Formula, Space group, System, Method, Remark, Substitution energy [eV]
Zn2Sr, "P6_3/mmc, no. 194", "Al_Zn defect (6-fold site), 1 in every 24 substituted", HSE06 hybrid DFT, -, -0.3
In5P2As3, "C2, no. 5", "Si_P defect, 1 in every 6 substituted", BLYP+D3(BJ), doubtful: it includes the strain energy of another functional's geometry, 1.6
Nb4MoSi3, C2/c, "W substituting for Mo, 1 in 4", r2SCAN+rVV10, -, 0.3
V2Ti3ZrC6, "C2/m, no. 12", "Pb_V defect, 1 in every 6 substituted", TM, doubtful: it includes the strain energy of another functional's geometry, 7.8
La2Pd6B, R-3m, "P substituting for B, 1 in 4", DFT (PBEsol), -, -1.1
GaAlAsSb, Cm, "Mg substituting for Ga (site 1 of 3), 1 in 9", DFT (PBEsol), doubtful, 0.0
Rh2LaSi2N, "I4/mmm, no. 139", "F_N defect, 1 in every 5 substituted", r2SCAN meta-GGA, -, -1.0
PtLa4SeS2, "P2/m, no. 10", "I_Se defect, 1 in every 4 substituted", DFT-LDA, doubtful: it includes the strain energy of another functional's geometry, 1.3
Nb2SrBa3O9, "P-3m1, no. 164", "Cl_O defect (6-fold site), 1 in every 18 substituted", mBEEF, doubtful: it includes the strain energy of another functional's geometry, 3.4
K4Na2AsBi, "P-6m2, no. 187", "Se_Bi defect, 1 in every 4 substituted", HSE06 hybrid DFT, doubtful: it includes the strain energy of another functional's geometry, -1.1
FePd3, C2/m, "Cd substituting for Pd (site 3 of 3), 1 in 24", AM05, doubtful: it includes the strain energy of another functional's geometry, -0.3
SrAl4O7, C2/c, "Hf substituting for Sr, 1 in 4", r2SCAN+D3(BJ)-ATM, -, 5.5
Ga2ZnMg5, "P6_3/mmc, no. 194", "Li_Mg defect (4-fold site), 1 in every 30 substituted", DFT (PBEsol), doubtful, -0.2
CuBaAs, "I4_1md, no. 109", "P_As defect, 1 in every 10 substituted", r2SCAN meta-GGA, -, 0.1
InZrTe, "P4/nmm, no. 129", "Se_Te defect, 1 in every 8 substituted", r2SCAN meta-GGA, -, -0.5
GaRu3Ti2, "P-3m1, no. 164", "In_Ga defect, 1 in every 6 substituted", HSE06 hybrid DFT, -, 1.2
ZnAu2Sc2Mg3, "P-4m2, no. 115", "Ni_Zn defect, 1 in every 4 substituted", SevenNet-0 (machine-learned potential), -, -0.1
Pt3W, "P6_3/mmc, no. 194", "Mo_W defect, 1 in every 6 substituted", MS1, doubtful: it includes the strain energy of another functional's geometry, -0.1
GaZn2Ti3, "C2/m, no. 12", "Cd_Ga defect, 1 in every 6 substituted", DFT-LDA, doubtful: it includes the strain energy of another functional's geometry, 1.3
Ga3SeS2, -, "Pb substituting for Ga (site 4 of 6) in a sheet, 1 in 18", HSE06 hybrid DFT, doubtful: it includes the strain energy of another functional's geometry, 2.4
B20 AlPt, "P2_13, no. 198", "Ge_Al defect, 1 in every 16 substituted", OFR2, doubtful: it includes the strain energy of another functional's geometry, 1.5
Ga2SSeTe, "Cc, no. 9", "As_Se defect, 1 in every 6 substituted", HSE06 hybrid DFT, doubtful: it includes the strain energy of another functional's geometry, 2.0
Al3Ga4CuLa2, "C222, no. 21", "Ni_Al defect (5-fold site), 1 in every 9 substituted", DFT (PBEsol), -, -0.9
BiSb3Te3, "C2/m, no. 12", "S_Te defect (next to 3 Sb), 1 in every 18 substituted", vdW-DF3-opt1, -, -0.1
ZnCaO2, "Pnma, no. 62", "Ag_Ca defect, 1 in every 8 substituted", r2SCAN+rVV10, -, 7.0
Fe2Pd9Bi, P4/mmm, "Ag substituting for Pd (site 4 of 4), 1 in 18", r2SCAN+rVV10, doubtful: it includes the strain energy of another functional's geometry, 0.5
InPt4, "C2/c, no. 15", "Cd_In defect, 1 in every 6 substituted", HSE06 hybrid DFT, -, 0.8
Y4SnN2S, P-6m2, "Se substituting for S, 1 in 4", MACE-MPA-0 (machine-learned potential), -, 0.6
In3Ti5, "P6_3/mcm, no. 193", "Al_In defect, 1 in every 12 substituted", DFT (PBEsol), -, -0.4
Zr2FeAl3, R-3m, "Ta substituting for Zr, 1 in 8", BEEF-vdW, doubtful: it includes the strain energy of another functional's geometry, 0.6
TaSn4S6Se4, P3m1, "Bi substituting for Sn (site 2 of 4), 1 in 12", DFT-LDA, doubtful: it includes the strain energy of another functional's geometry, 1.2
V3SiC, Cmcm, "N substituting for C, 1 in 6", PET-OMat-S (machine-learned potential), -, -1.3